First-principles data

| Crystal | Space group | Theory | Result |
|---|---|---|---|
| Pd5BiSe | P4/mmm | r2SCAN meta-GGA | DOS(E_F) 0.58 per eV per atom |
| Ba2GaSb2 | C2/m | r2SCAN+rVV10 | lightness in the CIE L*a*b* color space 68; a* -2; CIELAB b* 1; metric chroma C*_ab 2 |
| Zr5NiSb9 | P4/n | r2SCAN meta-GGA | average Bader charge of Zr 1.47 e; average Bader charge of Ni -0.44 e; average Bader charge of Sb -0.77 e |
| V5PdPt4 | P4/mmm | r2SCAN meta-GGA | DOS(E_F) 0.74 per eV per atom |